Computed values

TiTaFe4Sn2 (space group P4/mmm) by r2SCAN meta-GGA => shear modulus μ 88 GPa, elastic modulus 220 GPa
Tm3ScS6 (space group F222, #22) by HSE06 hybrid DFT (remark: 4f levels left out) => calculated bandgap energy 2.48 eV
Ti3N4 (space group C2/m) by r2SCAN meta-GGA => ρ_calc 3.94 g/cc, cohesive energy 6.34 eV/atom
TlLaO3 (space group Pnma) by the Wannier-Mott model (on r²SCAN's masses and permittivity) (remark: by the Wannier-Mott model) => calculated exciton binding energy included in the optical gap 0.16 eV
AlHfO2(BO3) (space group C2/c) by r2SCAN meta-GGA => ρ_calc 6.42 g/cc, formation energy with respect to competing phases 60 meV per atom, cohesive energy 7.01 eV/atom
Mg3Ta2N4 (space group P21/m, #11), ISPIN = 1 by r2SCAN meta-GGA => formation energy per atom -1.17 eV/atom
W2As3 (space group C2/m, #12), ISPIN = 1 by r²SCAN+rVV10 => ρ_calc 11.21 g/cc, cohesive energy 5.25 eV/atom, N(EF) 0.201 per eV per atom
SrMo2O4 (space group P4/mbm) by r2SCAN meta-GGA (remark: the magnetic order is undecided) => magnetization M 0.00 μB/atom
Ti12Mn12C5 (space group F-43m, #216), ISPIN = 1 by r2SCAN meta-GGA => mean atomic volume 12.0 Å3/atom
MgB2C2 (space group Cmce, #64) by r²SCAN+rVV10 => compression modulus 167 GPa
Cu2HgSe2 (space group P21/c) by r²SCAN+rVV10 => calculated smallest direct gap 0.61 eV
Fe2(P2O7)Cl2 (space group C2, #5) by HSE06 hybrid DFT => magnetization M 0.00 μB/atom
Mg3Fe13V8O32 (space group C2/m, #12) by r2SCAN meta-GGA => compression modulus 194 GPa
Na4RuO4 (space group I4/m) by r2SCAN meta-GGA => formation energy per atom -1.45 eV/atom
Na2Se2O7 (space group C2/c) by HSE06 hybrid DFT => formation energy per atom -1.05 eV/atom [measured: Na2Se2O7 (phase not stated): formation enthalpy = -1322 kJ/mol, or -1.2456 eV/atom (single crystal, 298.15 K, calorimetry)]
iron dioxide (space group I-42d, #122) by r2SCAN meta-GGA => compression modulus 21 GPa
Rh2SiB (space group P-3m1, #164) by r2SCAN meta-GGA => center of gravity of the occupied Rh d-projected DOS -3.78 eV
Fe7Co3Al10 (space group P2/m, #10), double counting: fixed, bands: r2scan, kelvin: 600 by r²SCAN+DMFT at 600 K with a fixed double counting, paramagnetic => PM-state E_gap (DMFT) 0.0 eV, maximum single-axis long-lived local moment of the paramagnetic phase from DMFT 0.45 μ_B, largest DMFT instantaneous local moment m_inst along the spin quantisation axis 1.64 μ_B
Ni2FeSbO6 (space group R3, #146) by HSE06 hybrid DFT => calculated smallest direct gap 3.53 eV, ρ_calc 6.20 g/cc, formation energy with respect to competing phases 34 meV per atom
strontium zirconate (space group C2/c, #15) by r2SCAN meta-GGA => formation energy per atom -3.36 eV/atom [measured: SrZrO3 (Pnma): formation enthalpy = -1767.3 kJ/mol, or -3.6634 eV/atom (298 K)]
TiSnWO7 (space group P-1, #2) by r²SCAN+rVV10 => mean atomic volume 11.4 Å3/atom
FePdSbO5 (space group P-1) by r²SCAN+U+rVV10 => mean atomic volume 12.0 Å3/atom
Fe7Ni2Al (space group P4/mmm, #123) by r2SCAN meta-GGA => shear modulus μ 54 GPa, elastic modulus 146 GPa
CSb7 (space group P2/m, #10) by r²SCAN+rVV10 => ρ_calc 6.37 g/cc, formation energy with respect to competing phases 86 meV per atom, cohesive energy 3.32 eV/atom, N(EF) 0.07 per eV per atom